DFT results

amorphous Al₂O₃ surface with an OH density of 7.2 nm⁻², reaction O-H* + MoCl5 → O-MoCl4* + HCl at a full inhibitor layer of phenylphosphonic acid (bound by PhPO3H2 + OH* → PC6H6O3* + H2O; 3.6 per nm²), 1.11 nm² surface unit cell | r2SCAN+rVV10 (remark: one patch of a glass that a learned potential made; the slab has a lower form) | TS bond length of the reacting H–Cl pair 1.77 Å | TS bond length of the reacting Mo–O pair 2.75 Å | TS bond length of the reacting O–H pair 1.03 Å | TS bond length of the reacting Mo–Cl pair 3.20 Å
bare Ru(0001), (cyclopentadienyl)tris(dimethylamido)hafnium adsorbed on a full inhibitor layer of octylphosphonic acid (bound by OctPO3H2 → PC8H18O3* + ½ H2; 5.7 per nm²), less one molecule per cell,, 1.57 nm² cell | optB88-vdW//r2SCAN+rVV10 (remark: not checked against measurements; the reference layer relaxed to a lower form) | molecular E_ads, negative for exothermic adsorption -1.01 eV
bare TiN(100) surface, Mo(CO)6 adsorbed on a full inhibitor layer of butylphosphonic acid (bound by BuPO3H2 → PC4H10O3* + ½ H2; 5.6 per nm²), 1.78 nm² supercell, gas pressure 10 Pa | transition-state theory on optB88-vdW//r2SCAN+rVV10 (remark: not checked against measurements; with estimated vibrations) | log₁₀ of the equilibrium fractional surface coverage of the undissociated molecule at 250 °C, reactions excluded -9.3
amorphous HfO₂ surface with an OH density of 6.7 nm⁻², tetrakis(dimethylamido)hafnium adsorbed on a full inhibitor layer of HCOOH (bound by HCOOH + OH* → CHO2* + H2O; 6.7 per nm²), less one molecule per cell,, 1.19 nm² supercell, gas pressure 10 Pa | transition-state theory on rev-vdW-DF2//r2SCAN+rVV10 (remark: not checked against measurements; one patch of a glass that a learned potential made; with estimated vibrations) | log₁₀ of the equilibrium fractional surface coverage of the undissociated molecule at 250 °C, reactions excluded -10.8
amorphous InGaZnO₄ surface with an OH density of 6.9 nm⁻², reaction O-H* + Hf(OtBu)4 → O-Hf(OtBu)3* + tBuOH (Hf(OtBu)4 = tetrakis(tert-butoxo)hafnium), 2.33 nm² supercell, gas pressure 10 Pa | transition-state theory on HSE06-D3(BJ)//r2SCAN+rVV10 (remark: r2SCAN+rVV10 missed its lab check on sticking probabilities; includes a rearrangement of the surface; one patch of a glass that a learned potential made; the adsorbed molecule has a nearly broken bond; the slab has a lower form) | log10 of the net turnover frequency in s⁻¹ at 150 °C, neglecting competing reactions 4.1 | log10 of the net turnover frequency in s⁻¹ at 250 °C, neglecting competing reactions 4.0 | log10 of the net turnover frequency in s⁻¹ at 350 °C, neglecting competing reactions 4.0 | log10 of the net turnover frequency in s⁻¹ at 450 °C, neglecting competing reactions 4.0
OH- and NH-terminated β-Si₃N₄(0001) (6.0 OH/nm², 6.0 NH/nm²), reaction O-H* + Ru(C6H6)(chd) → O-Ru(C6H6)(chd·H)* (Ru(C6H6)(chd) = (benzene)(1,3-cyclohexadiene)ruthenium), 1.50 nm² surface unit cell | r2SCAN+rVV10 (remark: this method missed its lab check on barriers; a lower path may exist; the saddle may be that of another motion; the slab has a lower form) | ΔE‡ (from the adsorbed state) 0.81 eV | E_TS − E(separated reactants) 0.03 eV
bare (110) face of tungsten, MoO2Br2 adsorbed on a full inhibitor layer of aniline (bound by aniline → C6H6N* + ½ H2; 2.7 per nm²), less one molecule per cell,, 1.48 nm² surface unit cell | transition-state theory on r2SCAN+rVV10 (remark: not checked against measurements; with estimated vibrations) | Arrhenius activation energy of molecular desorption at 400 °C 5.80 eV | lg(A/s⁻¹) for desorption of the undissociated molecule, T = 400 °C 19.1 | log10(k_des/s⁻¹) for molecular desorption at 250 °C -36.8 | log10(k_des/s⁻¹) for molecular desorption at 400 °C -24.3 | log10(k_des/s⁻¹) for molecular desorption at 550 °C -16.4
bare Cu(111), reaction [C4H9S]* + AlHMe2 → Me* + [C4H9S]AlHMe (AlHMe2 = hydridodimethylaluminium) at a full inhibitor layer of butanethiol (bound by BuSH → C4H9S* + ½ H2; 6.1 per nm²), 1.48 nm² cell, gas at 10 Pa | transition-state theory on rev-vdW-DF2//r2SCAN+rVV10 (remark: not checked against measurements; from a constrained structure, not a true saddle; the top may be a constrained point on the way into the layer; with estimated vibrations) | log10 of the net turnover frequency in s⁻¹ at 150 °C, neglecting competing reactions -20.5 | log10 of the net turnover frequency in s⁻¹ at 250 °C, neglecting competing reactions -16.4 | log10 of the net turnover frequency in s⁻¹ at 350 °C, neglecting competing reactions -13.5
NH₂/H-terminated Si(100)-(2×1) (one of each per dimer, all NH₂ on the same side of the dimer row), reaction [C4H9S]* + MoCl5 → Cl* + [C4H9S]MoCl4 at a full inhibitor layer of butanethiol (bound by BuSH + NH2* → C4H9S* + NH3; 3.4 per nm²), less one molecule per cell,, 1.18 nm² supercell, gas pressure 10 Pa | transition-state theory on HSE06-D3(BJ)//r2SCAN+rVV10 (remark: not checked against measurements; an unconfirmed saddle; with estimated vibrations) | log10 of the rate constant from the adsorbed state in s⁻¹ at 400 °C 5.1
amorphous MoO₃, OH coverage 4.1 nm⁻² (native MoOx model), reaction Ru(EtCp)(NC4H4) → C11H12NRu* + H* (by C-H scission; Ru(EtCp)(NC4H4) = (ethylcyclopentadienyl)(pyrrolyl)ruthenium), 1.46 nm² supercell, gas pressure 10 Pa | transition-state theory on rev-vdW-DF2//r2SCAN+rVV10 (remark: this method missed its lab check on sticking probabilities; an upper limit; from a constrained structure, not a true saddle; its electronic state is in doubt; one patch of a glass that a learned potential made; with estimated vibrations) | log10 of the net turnover frequency in s⁻¹ at 150 °C, neglecting competing reactions -20.3 | log10 of the net turnover frequency in s⁻¹ at 250 °C, neglecting competing reactions -16.2 | log10 of the net turnover frequency in s⁻¹ at 350 °C, neglecting competing reactions -13.9 | log10 of the net turnover frequency in s⁻¹ at 450 °C, neglecting competing reactions -12.2
amorphous SiO₂ surface with an OH density of 4.1 nm⁻², reaction O-H* + HfCl4 → O-HfCl3* + HCl at a full inhibitor layer of phenylphosphonic acid (bound by PhPO3H2 + OH* → PC6H6O3* + H2O; 3.4 per nm²), less one molecule per cell,, 1.45 nm² supercell, gas pressure 10 Pa | transition-state theory on r2SCAN+rVV10 (remark: not checked against measurements; one patch of a glass that a learned potential made; the slab has a lower form; with estimated vibrations) | log10 A (s⁻¹), reaction from the adsorbed state, 250 °C 13.1 | log10 of the rate constant from the adsorbed state in s⁻¹ at 250 °C -1.3